First-principles data

Within DFT-r2SCAN, the (010) surface of Sr2ZrO4 (Pbam) (ending in SrO over O) is found to have a surface formation energy of 1.26 J/m².
The (110) surface of purple plague (AuAl2) (Fm-3m) (ending in half a plane of AuAl2 over AuAl2) was studied in DFT-r2SCAN, where its surface formation energy equals 1.38 J/m².
A (100) slab of Nb2P5 (Pnma, no. 62) (terminated by P over P) was studied in DFT-r2SCAN, where its surface formation energy equals 1.30 J/m².
A (010) slab of LiCaGaN2 (P2_1/c, no. 14) (terminated by CaGaN over LiN) was studied in DFT-r2SCAN, where its surface formation energy equals 1.45 J/m².
Within DFT-r2SCAN, a (10-10) slab of CeMgGa (P-62m, no. 189) (terminated by Ce over Ga) is found to have a surface formation energy of 1.15 J/m².
A (001) slab of HgCN2 (P2_1/c, no. 14) (terminated by N over N and C) was studied in r²SCAN+rVV10, where its surface formation energy equals 0.24 J/m².
A (013) slab of BaSr2FeO5 (Immm, no. 71) (terminated by half a plane of FeO over O) was studied in DFT-r2SCAN, where its surface formation energy equals 0.82 J/m².
Within r²SCAN+rVV10, a (0001) slab of SnGeTe2 (R-3m, no. 166) (terminated by half a plane of Ge over Te) is found to have a surface formation energy of 0.42 J/m².
Within r²SCAN+rVV10, a (130) slab of BaYAgSe2S (Cmcm, no. 63) (terminated by Ag over BaS) is found to have a surface formation energy of 0.62 J/m².
Within r²SCAN+U, the (100) surface of NaLaNiWO6 (P21/m) (ending in 2 O over O and Na) is found to have a surface formation energy of 1.21 J/m².
A (0001) slab of WC-type WN (terminated by half a plane of N over W) was studied in DFT-r2SCAN, where its surface formation energy equals 0.86 J/m².
A (001) slab of CoIn2 (P-1, no. 2) (terminated by In over CoIn2) was studied in DFT-r2SCAN, where its surface formation energy equals 0.79 J/m².
Within DFT-r2SCAN, the (001) surface of ZrNiSi (Pnma) (ending in Ni over Si) is found to have a surface formation energy of 2.40 J/m².
A (21-30) slab of 8H-ZnS (terminated by half a plane of Zn2S2 over Zn3S3) was studied in DFT-r2SCAN, where its surface formation energy equals 0.67 J/m².
Within DFT-r2SCAN, a (10-1) slab of Sr2InNbO6 (P2_1/c, no. 14) (terminated by O over O and O) is found to have a surface formation energy of 1.27 J/m².
A (001) slab of Fe5B2 (Cmmm, no. 65) (terminated by half a plane of Fe over Fe2B2) was studied in DFT-r2SCAN, where its surface formation energy equals 2.93 J/m².
Within DFT-r2SCAN, a (100) slab of cubic Laves phase GdRh2 (terminated by half a plane of Rh over Gd) is found to have a surface formation energy of 1.92 J/m².
Within DFT-r2SCAN, a (001) slab of Zr4CuP (P4/mcc, no. 124) (terminated by half a plane of CuP over 4 Zr) is found to have a surface formation energy of 1.76 J/m².
Within r²SCAN+rVV10, a (011) slab of K3NbS4 (Pnma, no. 62) (terminated by S over KS) is found to have a surface formation energy of 0.31 J/m².
A (110) slab of Gd2US5 (Pnma, no. 62) (terminated by S over 2 S) was studied in DFT-r2SCAN, where its surface formation energy equals 0.69 J/m².
Within DFT-r2SCAN, a (102) slab of YZnAsO (P4/nmm, no. 129) (terminated by ZnO over As) is found to have a surface formation energy of 0.75 J/m².
Within DFT-r2SCAN, a (10-10) slab of ErCuGe (P6_3mc, no. 186) (terminated by half a plane of Er over CuGe) is found to have a surface formation energy of 1.86 J/m².
Within r²SCAN+rVV10, a (112) slab of vacancy-ordered double perovskite Rb2TeI6 (P4/mnc, no. 128) (terminated by half a plane of I over half a plane of I and I) is found to have a surface formation energy of 0.17 J/m².
Within DFT-r2SCAN, a (10-10) slab of Zr6FeTe2 (P-62m, no. 189) (terminated by Zr over Te) is found to have a surface formation energy of 1.13 J/m².